Simulation summary

At the HSE level, a defect pair of substitutional Mg on the Al site and H at an interstitial site in θ-alumina (charge -1, spin 1/2, on the Al site with 6 O at a mean 1.93 Å, about C1 symmetry, nucleus: H with 1 O at 1.43 Å, part of the defect and with the most spin) (remark: this charge is never the stable one) shows an isotropic component of the ¹H hyperfine tensor of 777 MHz, an electron–nuclear dipolar coupling A_dip of ¹H (A∥ = A_iso + 2A_dip) of 12.2 MHz, a Voronoi spin population of the atom of 0.499 electrons, a l = 0 projected spin population in the atom's PAW sphere of 0.202 electrons and a p-projected spin magnetization within the atom's PAW sphere of 0.011 electrons.
According to transition-state theory on r2SCAN+rVV10, the etch step (*C)3Si• + SF6(g) → (*C)3SiF + SF5(g) (the dangling bond taking F from SF6) on 4H-SiC(0001) with a monolayer of H (one on each outermost Si atom) (0.98 nm² cell) (remark: this method missed its lab check on barriers; on the hexagonally stacked one of this polytype's two terraces; semilocal DFT tends to lower or remove radicals' barriers) has a base-10 logarithm of the reaction rate in s⁻¹ per unoccupied site, starting from the gaseous reactant at 1 Torr and 25 °C of 2.8, a base-10 logarithm of the reaction rate in s⁻¹ per unoccupied site, starting from the gaseous reactant at 1 Torr and 250 °C of 3.2, a base-10 logarithm of the reaction rate in s⁻¹ per unoccupied site, starting from the gaseous reactant at 1 Torr and 600 °C of 3.6, a log10 of the forward rate constant (s⁻¹) at 25 °C, starting from the adsorbed reactant of 11.1 and a log10 of the forward rate constant (s⁻¹) at 250 °C, starting from the adsorbed reactant of 12.1.
At the r²SCAN level, the Ta_Cu substitutional defect at the Σ5(310)[001] STGB in fcc Cu (one Ta atom per 0.20 nm² of boundary, pulled along its normal at 0 K with the lateral lattice held, 40-site bicrystal 3.6 Å across at its narrowest with boundaries 12 Å apart, strain counted from the clean bicrystal's length, tension positive) (remark: not fully relaxed) shows a normal stress at 23.25% elongation of 15.2 GPa and a normal stress at 24% elongation of 15.0 GPa.
At the HSE level, B on Al's site next to Y on Al's site in wurtzite AlN (space group P63mc) (charge -1, spin 1/2, about Cs symmetry, nucleus: Al with 4 N at 1.89 to 1.92 Å, 3.13 Å from the atom with the most spin, mean of 2 alike) (remark: the isotropic part lacks core polarization) shows a ²⁷Al isotropic hyperfine coupling constant of 36.2 MHz and an axial part b of the aluminum-27 hyperfine interaction (A∥ = A_iso + 2b) of 1.95 MHz.
At the optB88-vdW on rev-vdW-DF2 geometries level, an ordered monolayer of the phosphonic acid C8H19O3P (R-PO(OH)2 → RPO3H* + H*, R = octyl, H* on a surface anion) on bare RuO2(110) surface (5.1 molecules per nm², 2 per cell) (remark: this kind of calculation missed its lab check; r2SCAN+rVV10's magnetism here may be an artefact; such changes were mostly too negative; noisy by about 0.05 eV; not every molecule is bonded to the surface; protons moved, so the layer isn't quite the equation's product; without spin, though the layer may be magnetic) shows a work function change upon coating of -0.68 eV.
According to HSE, Y on Zr's site next to a vacancy of O in HfZrO4 (space group Pc) (on the O site with 1 Hf + 2 Zr neighbours at a mean 2.11 Å, net spin 0 μB at charge -1 and 1 μB at charge -2, in a metastable form at charge -1) (remark: one charge is never the lowest (negative U); the pair isn't bound at some charges; the host also self-traps holes; such energies were too low in their lab check) has a vertical emission energy for radiative capture of a hole by the defect in charge state -2 of 4.43 eV.
At the r²SCAN level, an O atom (neighbours Ga at 1.82 Å (which has 4 O), Ga at 1.96 Å (3 O), In at 2.10 Å (5 O); 2.35 Å from the defect) at an O vacancy (charge 0; the missing O was bonded to 1 In and 2 Ga; nearest metals Ga at 1.5 Å, In at 1.9 Å, Ga at 2.4 Å, In at 3.2 Å and Ga at 3.6 Å) in indium gallium oxide (amorphous, 1 In per 2 Ga) (remark: not checked against measurements; a learned potential made the glass; with the core hole its sign may differ) shows an initial-state O 1s core-level shift (CLS) from the mean O binding energy in the defect-free film of 0.56 eV and an O 1s binding energy shift without final-state effects, relative to the same atom in the absence of the defect of 0.45 eV.
At the r2SCAN with a full core hole level, an O atom (neighbours Zn at 2.00 Å (which has 4 O), Zn at 2.02 Å (4 O), In at 2.20 Å (6 O), In at 2.50 Å (5 O)) in amorphous In-Ga-Zn-O (In:Ga:Zn = 5:1:6) (defect-free, quenched sample 6, 1 eV broadening, energy scale calibrated to ZnO's measured peak) (remark: not checked against measurements; a learned potential made the glass) shows an absolute height of the 1st of 3 peaks in the oxygen K-edge absorption spectrum of 1.08 Mb, an O K-edge absorption cross section at the 2nd of 3 peaks of 0.64 Mb and a photoabsorption cross-section σ at the 3rd of 3 O K-edge peaks of 0.43 Mb.